InSb, Ta at an interstitial site, with the pure elements as reservoirs
functional: rev-vdW-DF2 with HSE06 band edges
remark: an unsure finite-size correction; a lower state may be missing; not checked against measurements
E_form (EF at midgap): 3.52 eV
favoured charge state with the Fermi energy at the middle of the band gap: 2 e